Calculations on Ca2HfO4 (Pbam) with DFT-r2SCAN yield an ion-clamped dielectric constant (r²SCAN) of 3.75.
Calculations on a Ni_Sc center in B-type Sc2O3 with r2SCAN, against HSE06's band edges yield a donor depth below E_c of 3.68 eV, an acceptor ionization energy ΔE_A from the valence band edge of 1.92 eV and a deepest defect energy level (above the VBM or below the CBM, whichever is closer) of 1.92 eV.
Calculations on a neutral Va_B center in MgB2O4 (C2/c) (under boron-rich conditions) with DFT-r2SCAN yield a formation enthalpy of 10.36 eV.
With the study of doping limits (r2SCAN, against HSE06's band edges), we obtain for CuCd2GaS4 (Cm) an n-type pinning energy below the CBM of 0.14 eV, a VBM-referenced Fermi energy at the hole-doping limit of 0.39 eV and a max(n-type doping limit below CBM, p-type doping limit above VBM) of 0.39 eV.